TaSe2 [P-6m2]; r²SCAN+rVV10, for the best-conducting or the mean polarisation; energy of the lowest plasmon for the best-conducting or the mean polarisation 0.69 eV
ZrTiN2 [P4/mmm, No. 123]; r²SCAN, for the best-conducting or the mean polarisation; energy of the lowest plasmon for the best-conducting or the mean polarisation 2.77 eV
MgAl7 [Fm-3m, No. 225]; r²SCAN, for the best-conducting or the mean polarisation; energy of the lowest plasmon for the best-conducting or the mean polarisation 15.51 eV
HP-LaPdSn; r²SCAN, for the best-conducting or the mean polarisation (remark: above a zero of ε1 at 0.42 eV that is too damped to count); energy of the lowest plasmon for the best-conducting or the mean polarisation 13.07 eV
NbTe5 [Cmcm, No. 63]; r²SCAN, for the best-conducting or the mean polarisation (remark: above a zero of ε1 at 1.41 eV that is too damped to count); energy of the lowest plasmon for the best-conducting or the mean polarisation 17.91 eV
PrGa [Cmcm]; r²SCAN, for the best-conducting or the mean polarisation (remark: above a zero of ε1 at 0.71 eV that is too damped to count); energy of the lowest plasmon for the best-conducting or the mean polarisation 12.66 eV
platinum digermanide (PtGe2) [Pnnm, No. 58]; r²SCAN, for the best-conducting or the mean polarisation (remark: above a zero of ε1 at 1.62 eV that is too damped to count); energy of the lowest plasmon for the best-conducting or the mean polarisation 17.33 eV
CaMg4Zn [Pmma, No. 51]; r²SCAN, for the best-conducting or the mean polarisation; energy of the lowest plasmon for the best-conducting or the mean polarisation 10.60 eV
Sn4Se4Br [I4/m, No. 87]; r²SCAN+rVV10, for the best-conducting or the mean polarisation; energy of the lowest plasmon for the best-conducting or the mean polarisation 1.20 eV
La3Y2Bi3 [P63/mcm, No. 193]; r²SCAN+rVV10, for the best-conducting or the mean polarisation (remark: above a zero of ε1 at 0.93 eV that is too damped to count); energy of the lowest plasmon for the best-conducting or the mean polarisation 13.03 eV
Nb3NiSi3 [C2/m, No. 12]; r²SCAN, for the best-conducting or the mean polarisation (remark: above a zero of ε1 at 1.47 eV that is too damped to count); energy of the lowest plasmon for the best-conducting or the mean polarisation 20.56 eV
Sc8C3OS4 [R-3m, No. 166]; r²SCAN, for the best-conducting or the mean polarisation; energy of the lowest plasmon for the best-conducting or the mean polarisation 1.28 eV